## Al1 In2 Sb3 (I-4m2)
r²SCAN results
minimum optical phonon frequency ω_min at the Γ point (imaginary modes negative): 41.78 cm⁻¹

## ordered Si0.5Ge0.5 (R3m), (0001) biaxial strain, ε_∥ = +2.4%, ε_⊥ = 0
GFN1-xTB (tight binding) results
minimum optical phonon frequency ω_min at the Γ point (imaginary modes negative): 78.90 cm⁻¹

## ordered Ge0.75Si0.25 (P-4m2)
PET-OMat-S (machine-learned potential) results
minimum optical phonon frequency ω_min at the Γ point (imaginary modes negative): 88.45 cm⁻¹

## Sc4InN5 (C2/m)
PET-MAD-S 1.6 (machine-learned potential) results
minimum optical phonon frequency ω_min at the Γ point (imaginary modes negative): 141.0 cm⁻¹